Computed values

hydroxylated hexagonal La2O3(0001), with 10.0 OH per nm², C atom (in C8H24N4Ta; bonded to 3 H and N; one of 8 alike) of the adsorbed product of the step O-H* + Ta(NMe2)5 → O-Ta(NMe2)4* + HNMe2, coverage 0.83 per nm² / r2SCAN on r2SCAN+rVV10 geometries (remark: one of several forms of this termination; the surface is metastable, as it has a lower form; the product may have lower forms) / ground-state Bader charge of C: 0.35 e / initial-state ΔBE(C 1s) range across like atoms (max − min): 0.50 eV
monoclinic HfO2(-111) hydroxylated to 2.3 bridged and 2.3 terminal OH groups/nm², C atom (in C6H14O2Ti; bonded to 3 H and C; 2.4 Å above the adsorbate-free surface's top heavy atom; one of 2 alike) of the adsorbed product of the step O-H* + O-Ti(OiPr)3* → (O)2Ti(OiPr)2* + iPrOH (earlier: Ti(OiPr)4 binds at O-H and loses OiPr as iPrOH), adsorbed at a surface density of 0.76 × 10¹⁴ per cm² / r2SCAN on r2SCAN+rVV10 geometries (remark: the product may have lower forms) / ground-state Bader charge of C: 0.04 e / net Bader charge of the core-ionized carbon atom, core-hole charge included: -1.10 e / Bader electrons gained by the adsorbate upon core-hole creation (overestimates the charge transfer): 0.15 / initial-state ΔBE(C 1s) range across like atoms (max − min): 0.12 eV
bare Si(111), with adatoms and rest atoms (2×2), C atom (in C5H7O2; bonded to O and 2 C; one of 2 alike) of reacted acetylacetone (enol) (split into C5H7O2 (on Si) and H (on Si)), coverage 0.65 per nm² / r2SCAN on r2SCAN+rVV10 geometries (remark: the real surface's full reconstruction is left out; other products may be lower; less sure, as electrons probably drifted into a level that the hole pulls down) / net Bader charge of the core-ionized carbon atom, core-hole charge included: -0.50 e / Bader electrons gained by the adsorbate upon core-hole creation (overestimates the charge transfer): 0.85
pristine monoclinic ZrO2(-111), C atom (bonded to 2 F and C) of intact adsorbed hexafluorobutadiene, adsorbed at a surface density of 0.75 × 10¹⁴ per cm² / r2SCAN on r2SCAN+rVV10 geometries (remark: at best metastable, as a reacted form is lower) / ground-state Bader charge of C: 1.09 e / net Bader charge of the core-ionized carbon atom, core-hole charge included: 0.28 e / Bader electrons gained by the adsorbate upon core-hole creation (overestimates the charge transfer): 0.23
(101)-oriented α-cristobalite SiO2 with a single-silanol surface concentration of 4.9 × 10¹⁴ cm⁻², C atom (in C4H11N2Sb; bonded to 3 H and N; C-N 1.47 Å; one of 2 alike) of the adsorbed product of the step O-Sb(NMe2)2* + H → O-Sb(NMe2)(NMeCH2)* + H2 (earlier: Sb(NMe2)3 binds at O-H and loses NMe2 as HNMe2), adsorbed at a surface density of 0.61 × 10¹⁴ per cm² / r2SCAN on r2SCAN+rVV10 geometries (remark: the product may have lower forms) / ground-state Bader charge of C: 0.32 e / initial-state ΔBE(C 1s) range across like atoms (max − min): 0.07 eV
bixbyite-phase Y2O3(111) after hydroxylation, with 3.1 OH/nm² in bridging positions, C atom (in CHO2; bonded to H and 2 O) of reacted HCOOH (split into CHO2 (on Y) and H (on O)), adsorbed at a surface density of 0.52 × 10¹⁴ per cm² / r2SCAN on r2SCAN+rVV10 geometries (remark: other products may be lower) / ground-state Bader charge of C: 1.68 e
hydroxylated α-Al2O3 (0001) facet with bridge-bonded OH at a surface concentration of 15.3/nm², C atom (in C10H14IrO4; bonded to 3 H and C; C-C 1.50 Å; one of 2 alike) of the adsorbed product of the step O-H* + Ir(acac)3 → O-Ir(acac)2* + Hacac, adsorbed at a surface density of 0.73 × 10¹⁴ per cm² / r2SCAN on r2SCAN+rVV10 geometries (remark: the product may have lower forms) / ground-state Bader charge of C: -0.01 e / net Bader charge of the core-ionized carbon atom, core-hole charge included: -1.13 e / Bader electrons gained by the adsorbate upon core-hole creation (overestimates the charge transfer): 0.15
adsorbate-free Rh (111) facet, C atom (bonded to H and 2 C, and to Rh of the surface; one of 4 alike) of intact adsorbed RuCp2, adsorbed at a surface density of 1.01 × 10¹⁴ per cm² / r2SCAN on r2SCAN+rVV10 geometries (remark: partly dissociated, with a bond stretched by over 18%; at best metastable, as a reacted form is lower) / ground-state Bader charge of C: -0.10 e / net Bader charge of the core-ionized carbon atom, core-hole charge included: -1.09 e / Bader electrons gained by the adsorbate upon core-hole creation (overestimates the charge transfer): 0.93 / initial-state ΔBE(C 1s) range across like atoms (max − min): 0.50 eV